| Crystal | Symmetry | Theory | Calculated direct–fundamental bandgap difference (TASK) [eV] |
|---|---|---|---|
| SrGaAsO | P63mc | TASK | 0.00 |
| lithium tin chloride Li3Sn2Cl7 | P1 | TASK | 0.07 |
| AgCdVO4 | Fdd2 | TASK | 0.00 |
| PdSeS | Cc | TASK | 0.22 |
| beryllium chromate | I-4 | TASK | 0.00 |
| Cs2TlAsI6 | R-3 | TASK | 0.00 |
| silver zinc chloride Ag2ZnCl4 | Pmn21 | TASK | 0.00 |
| MgZnNBr | I212121 | TASK | 0.08 |
| Sr3(SeO3)2Cl2 | C2 | TASK | 0.00 |
| Zn2P2S6 | C2/m | TASK | 0.10 |
| BeMo2O7 | C2 | TASK | 0.60 |
| SrZnOSe | P63mc | TASK | 0.00 |
| AgGaSiSe4 | P1 | TASK | 0.05 |
| sodium lithium chloride NaLi2Cl3 | Cmc21 | TASK | 0.00 |
| arsenopyrite-type OsAsS | - | TASK | 0.32 |
| gallium phosphate | C2221 | TASK | 0.00 |